Calculated properties

Compound, System, Theory, Remark, Result
β-Si3N4(0001) with surface densities of 6.0 nm⁻² for NH2 and 6.0 nm⁻² for NH, "band of the rock of NH2 bonded to Si (5 modes per cell) at the reacting site before the step Ru(dmbd)(CO)3 → Ru(dmbd)(CO)2* + CO (dmbd = 2,3-dimethylbutadiene), 1.5 nm² per periodic cell", r²SCAN+rVV10, such values missed their lab check in r2SCAN+rVV10, lowest harmonic normal-mode frequency within the band 870 1/cm; harmonic wavenumber of the highest mode in the band 909 1/cm; harmonic wavenumber for polarization perpendicular to the surface 902 1/cm; ν̃_harm for in-plane polarised light 878 1/cm
α-quartz SiO2(0001) slab with geminal silanols at 9.7 per nm², "band of the antisymmetric Si-O stretch of OH bonded to Si (mixed with the bend of OH bonded to Si; 2 modes per cell) at the reacting site before the step O-H* + HfCl4 → O-HfCl3* + HCl, 1.4 nm² per periodic cell", r²SCAN+rVV10, such values missed their lab check in r2SCAN+rVV10, lowest harmonic normal-mode frequency within the band 951 1/cm; harmonic wavenumber of the highest mode in the band 961 1/cm
H-passivated Si(100)-2×1 surface made up of H–Si–Si–H dimers, "band of the C-C stretch of CH3 bonded to C (mixed with the N-C stretch of CH2 bonded to C and N; the 3rd highest in wavenumber of 3 such; 2 modes per cell) at the reacting site after the step Si-H* + Hf(NEtMe)4 → Si-Hf(NEtMe)3* + HNEtMe, 1.2 nm² per periodic cell", r²SCAN+rVV10, the product may have lower forms, lowest harmonic normal-mode frequency within the band 899 1/cm; harmonic wavenumber of the highest mode in the band 904 1/cm
Ru(0001) with no preadsorbed species, "band of the C-O stretch of CO bonded to Ru (mixed with the C-O stretch of CO bonded to W; 2 modes per cell) at the reacting site after the step W(CO)5* → W(CO)4* + CO* (earlier: W(CO)6 dissociates at its bond to CO), 1.0 nm² per periodic cell", r²SCAN+rVV10, such values missed their lab check in r2SCAN+rVV10; the product may have lower forms, lowest harmonic normal-mode frequency within the band 2004 1/cm; harmonic wavenumber of the highest mode in the band 2016 1/cm